DFT results

Formula; Method; Remark; Result
amorphous ZrO2 with a HfLu overlayer; r2SCAN; "a learned potential made the glass; this method failed a lab check: effective work function on HfO₂"; metal gate effective work function 3.61 eV
amorphous Al2O3 with a HfY overlayer; r2SCAN; "a learned potential made the glass; this method failed a lab check: effective work function on HfO₂"; metal gate effective work function 3.42 eV
amorphous HfO2 with a BeSn overlayer; r2SCAN; "a learned potential made the glass; this method failed a lab check: effective work function on HfO₂"; metal gate effective work function 3.67 eV
amorphous HfO2 with a Tl overlayer; r2SCAN; "a learned potential made the glass; this method failed a lab check: effective work function on HfO₂"; metal gate effective work function 3.82 eV
amorphous Al2O3 with a Nb3Mn overlayer; r2SCAN; "a learned potential made the glass; this method failed a lab check: effective work function on HfO₂"; metal gate effective work function 3.66 eV
amorphous HfO2 with a Sr3Ta overlayer; r2SCAN; "a learned potential made the glass; this method failed a lab check: effective work function on HfO₂"; metal gate effective work function 3.30 eV
Pt3Ca on amorphous Al2O3; r2SCAN; "a learned potential made the glass; this method failed a lab check: effective work function on HfO₂"; metal gate effective work function 4.05 eV
amorphous HfO2 with a Sr3Pd overlayer; r2SCAN; "a learned potential made the glass; this method failed a lab check: effective work function on HfO₂"; metal gate effective work function 3.27 eV
amorphous ZrO2 with a MoPd overlayer; r2SCAN; "a learned potential made the glass; this method failed a lab check: effective work function on HfO₂"; metal gate effective work function 4.38 eV
amorphous ZrO2 with an AgNb overlayer; r2SCAN; "a learned potential made the glass; this method failed a lab check: effective work function on HfO₂"; metal gate effective work function 3.92 eV
amorphous HfO2 with an Al3Sb overlayer; r2SCAN; "a learned potential made the glass; this method failed a lab check: effective work function on HfO₂"; metal gate effective work function 3.47 eV
amorphous HfO2 with a CuTl overlayer; r2SCAN; "a learned potential made the glass; this method failed a lab check: effective work function on HfO₂"; metal gate effective work function 3.95 eV
amorphous SiO2 with a HfTi overlayer; r2SCAN; a learned potential made the glass; "metal gate effective work function 3.70 eV; electrode work function (WF) after interface cleavage 3.42 eV; unrelaxed work of separation 3.73 J/m²"
amorphous ZrO2 with an AlLu overlayer; r2SCAN; "a learned potential made the glass; this method failed a lab check: effective work function on HfO₂"; metal gate effective work function 3.58 eV
Y3Mo on amorphous ZrO2; r2SCAN; "a learned potential made the glass; this method failed a lab check: effective work function on HfO₂"; metal gate effective work function 3.56 eV
amorphous HfO2 with an IrNb overlayer; r2SCAN; "a learned potential made the glass; this method failed a lab check: effective work function on HfO₂"; metal gate effective work function 3.98 eV
amorphous ZrO2 with an In3Ga overlayer; r2SCAN; "a learned potential made the glass; this method failed a lab check: effective work function on HfO₂"; metal gate effective work function 4.05 eV
amorphous SiO2 with a Hf3In overlayer; r2SCAN; a learned potential made the glass; "metal gate effective work function 4.09 eV; electrode work function (WF) after interface cleavage 3.82 eV; unrelaxed work of separation 1.70 J/m²"
amorphous SiO2 with a HfNi overlayer; r2SCAN; a learned potential made the glass; "metal gate effective work function 3.76 eV; electrode work function (WF) after interface cleavage 3.69 eV; unrelaxed work of separation 2.23 J/m²"
amorphous Al2O3 with a Bi3Zr overlayer; r2SCAN; "a learned potential made the glass; this method failed a lab check: effective work function on HfO₂"; metal gate effective work function 4.17 eV
amorphous ZrO2 with a HfTa overlayer; r2SCAN; "a learned potential made the glass; this method failed a lab check: effective work function on HfO₂"; metal gate effective work function 3.69 eV
amorphous Al2O3 with an Ir3Sc overlayer; r2SCAN; "a learned potential made the glass; this method failed a lab check: effective work function on HfO₂"; metal gate effective work function 4.21 eV
Mo3Hf on amorphous HfO2; r2SCAN; "a learned potential made the glass; this method failed a lab check: effective work function on HfO₂"; metal gate effective work function 3.70 eV
amorphous ZrO2 with an Ir3Zr overlayer; r2SCAN; "a learned potential made the glass; this method failed a lab check: effective work function on HfO₂"; metal gate effective work function 4.37 eV